DFT results

## LaRuSi$_2$ (space group #63)
SevenNet-0 (machine-learned potential) results
bulk modulus: 102 GPa

## In$_3$Se$_2$S$_2$ (space group #12)
MACE-MPA-0 (machine-learned potential) results
bulk modulus: 40 GPa

## TiTaFeIr (space group F-43m)
MACE-MPA-0 (machine-learned potential) results
bulk modulus: 188 GPa

## ScMn2In4 (space group I4/mmm)
PBEsol results
bulk modulus: 72 GPa

## Ga$_7$As$_3$Bi$_4$ (space group #160)
PET-OMAD-S (machine-learned potential) results
bulk modulus: 47 GPa

## Nb$_{10}$Ge$_7$ (space group #162)
PET-MAD-S 1.6 (machine-learned potential) results
bulk modulus: 160 GPa

## CoNiCu$_3$Al$_5$ (space group #99)
MACE-MPA-0 (machine-learned potential) results
bulk modulus: 146 GPa

## BaCo$_2$Si (space group #59)
MACE-MPA-0 (machine-learned potential) results
bulk modulus: 66 GPa

## PbCdF4 (space group C2/m), on the lattice of PbCuF4
SevenNet-0 (machine-learned potential) results
bulk modulus: 48 GPa

## ordered Cd$_{0.8}$Zn$_{0.2}$S (space group #160)
Stillinger-Weber (force field) results
bulk modulus: 69 GPa

## WMn$_2$Ge (space group #123)
rSCAN results
bulk modulus: 270 GPa

## Cu$_8$Sn (space group #139)
PET-OMat-S (machine-learned potential) results
bulk modulus: 126 GPa

## TaPd5Zn4 (space group P4/mmm)
PBEsol results
bulk modulus: 178 GPa

## Ga$_3$AlBSb$_5$ (space group #160)
PET-OMat-S (machine-learned potential) results
bulk modulus: 51 GPa

## Sc$_3$As$_2$Se (space group #164)
PBEsol results
bulk modulus: 90 GPa

## CH$_8$N$_4$O$_4$Te (space group #2)
rVV10 results
bulk modulus: 18 GPa

## SrAg$_6$Si$_2$ (space group #123)
HSE06 results
bulk modulus: 79 GPa

## IrRu$_4$Ni$_3$ (space group #10)
MACE-MPA-0 (machine-learned potential) results
bulk modulus: 270 GPa

## Mn$_3$CuAl$_4$ (space group #47)
SevenNet-l3i5 (machine-learned potential) results
bulk modulus: 142 GPa

## Ni$_7$Ga (space group #139)
r2SCAN results
remark: doubtful
bulk modulus: 206 GPa

## GaBSb$_2$ (space group #115)
MACE-MPA-0 (machine-learned potential) results
bulk modulus: 64 GPa

## ordered HfV$_3$Si$_{0.5}$Ge$_{1.5}$ (space group #5)
PET-OMat-S (machine-learned potential) results
bulk modulus: 154 GPa

## ScAgNiGa (space group #186)
PET-OMat-S (machine-learned potential) results
bulk modulus: 104 GPa

## Mg$_4$IrPdIn$_2$ (space group #187)
HSE06 results
bulk modulus: 83 GPa

## C$_{10}$H$_6$Br$_6$N$_2$O$_2$ (space group #2)
SevenNet-0+D3(BJ) (machine-learned potential) results
remark: doubtful: it relaxed to a cell whose proportions differ from the given one's by over 8%
bulk modulus: 10 GPa

## FrCs$_2$Ag$_3$Sb$_2$ (space group #166)
PBEsol results
bulk modulus: 18 GPa

## CoMnS3 (space group P21/m)
PET-OMat-S (machine-learned potential) results
bulk modulus: 63 GPa

## Zr$_2$SnSe$_6$ (space group #162)
r2SCAN+D3(BJ) results
bulk modulus: 32 GPa

## IrGe (space group #216)
HSE12 results
bulk modulus: 143 GPa

## FeCo3B4 (space group Pm)
PET-OMat-S (machine-learned potential) results
bulk modulus: 291 GPa

## Y$_6$Ir$_4$AgAu (space group #139), on the lattice of Y6Cu4AgAu
PBEsol results
bulk modulus: 105 GPa

## Ag$_7$Ni$_2$ (space group #139)
PET-OMat-S (machine-learned potential) results
bulk modulus: 103 GPa